gas-phase formation of SiBr3OCHO and HBr from SiBr4 and HCOOH by protonolysis; PBE0-D3(BJ)//ωB97X-D3(BJ) (remark: the same calculation in ωB97M-V missed its lab check on activation energies; part of the path wasn't followed, so the barrier may be higher); activation enthalpy at 298 K relative to the separated reactants on the singlet surface 66.5 kJ/mol
the gas-phase reaction In(OEt) → In(OH) + C2H4; PBE0-D3(BJ) (remark: not checked against measurements); HTS − H_reactants at 298 K, single step 249.9 kJ/mol; single-step entropy of activation, ΔS‡, at 298 K and 1 bar 3 J/(mol K)
gas-phase reaction HfCl3(NHMe) → HfHCl3 + HN=CH2; CCSD(T)//PBE0-D3(BJ) (remark: not checked against measurements; the saddle lies below the separated products); HTS − H_reactants at 298 K, single step 188.5 kJ/mol
gas-phase formation of MoO2(HCOO)Cl and HCl from MoO2Cl2 and HCOOH by protonolysis; CCSD(T)//ωB97X-D3(BJ) (remark: the same calculation in ωB97M-V missed its lab check on activation energies; its basis overbinds saddles with such heavy atoms, so the barrier is probably too low); activation enthalpy at 298 K relative to the separated reactants on the singlet surface 22.8 kJ/mol
gas-phase reaction MoOF4 + Si(NH2)4 → MoO(NH2)F3 + SiF(NH2)3, second reactant: a molecular model of an amino group; surface modeled: silicon nitride; ωB97M-V//ωB97X-D3(BJ) (remark: not checked against measurements); activation enthalpy at 298 K relative to the separated reactants on the singlet surface -12.0 kJ/mol
gas-phase reaction Zr(N(CH3)2)3Cp → Zr(CH3NCH2)(N(CH3)2)Cp + HN(CH3)2; ωB97M-V//PBE0-D3(BJ) (remark: this method missed its lab check on main-group barriers; the saddle lies below the separated products); transition-state enthalpy relative to reactants at 298 K, one step 130.3 kJ/mol
gas-phase reaction Al(iPr)3 + H2O → Al(iPr)2(OH) + C3H8; PBE0-D3(BJ) (remark: not checked against measurements; the reactants first form a complex; the barrier from the reactants' complex may be much higher); one-step activation enthalpy at 298 K relative to the separated reactants -29.4 kJ/mol; entropic term ΔS‡ of the one-step barrier at 298 K and 1 bar, measured from separated reactants -171 J/(mol K)
gas-phase reaction TeH(NEtMe) → TeH(NHMe) + C2H4; PBE0-D3(BJ) (remark: not checked against measurements); HTS − H_reactants at 298 K, single step 251.3 kJ/mol; single-step entropy of activation, ΔS‡, at 298 K and 1 bar 3 J/(mol K)
the gas-phase reaction cyclo[CH(SiI3)CHCHCHCH] → cyclo[CHCHCHCHCHI] + SiI2; ωB97M-V//PBE0-D3(BJ) (remark: this method missed its lab check on main-group barriers; the saddle lies below the separated products); transition-state enthalpy relative to reactants at 298 K, one step 262.8 kJ/mol
the gas-phase reaction Mo(CO)5 + B(OH)(OSiH3)2 → MoH(OB(OSiH3)2)(CO)5, second reactant: a molecular model of boron's hydroxyl; surface modeled: silica; r2SCAN-D4//ωB97X-D3(BJ) (remark: not checked against measurements); activation enthalpy at 298 K relative to the separated reactants on the singlet surface 72.9 kJ/mol
gas-phase reaction H2O + cyclo[CH2SiH2CH2SiH2] → CH3SiH2CH2SiH2OH, second reactant: a molecular model of a carbosilane ring of two Si; surface modeled: a low-k organosilicate; ωB97M-V//ωB97X-D3(BJ) (remark: not checked against measurements); activation enthalpy at 298 K relative to the separated reactants on the singlet surface 125.8 kJ/mol
gas-phase reaction Mg(OiPr)2 → Mg(OH)(OiPr) + propene; PBE0-D3(BJ) (remark: not checked against measurements); HTS − H_reactants at 298 K, single step 252.8 kJ/mol; single-step entropy of activation, ΔS‡, at 298 K and 1 bar 0 J/(mol K)
gas-phase reaction Sn(OMe)4 + H2O → Sn(OH)(OMe)3 + MeOH; ωB97M(2)//PBE0-D3(BJ) (remark: not checked against measurements; the saddle lies below the separated products; the reactants first form a complex; the barrier from the reactants' complex may be much higher); one-step activation enthalpy at 298 K relative to the separated reactants -13.5 kJ/mol
the gas-phase reaction As(OEt)3 → AsH(OEt)2 + MeCHO; CCSD(T)//PBE0-D3(BJ) (remark: not checked against measurements); HTS − H_reactants at 298 K, single step 213.6 kJ/mol
the gas-phase reaction Mo(iPrCp)2H2 + NH3 → Mo(iPrCp)2H(NH2) + H2; ωB97M(2)//PBE0-D3(BJ) (remark: not checked against measurements; the barrier from the reactants' complex may be much higher); one-step activation enthalpy at 298 K relative to the separated reactants 267.1 kJ/mol
the gas-phase abstraction SiH(N(CH3)2)3 + H → Si(N(CH3)2)3 + H2; r2SCAN-D4//ωB97X-D3(BJ) (remark: the same calculation in ωB97M-V missed its lab check on activation energies; part of the path wasn't followed, so the barrier may be higher); 298 K activation enthalpy for the doublet channel measured from the separated-reactant asymptote -19.0 kJ/mol